First-principles data

YbPdCu₄ (No. 216), nickel incorporated on the copper sublattice, 1 in 16 / DFT (r2SCAN) / substitution energy: 0.04 eV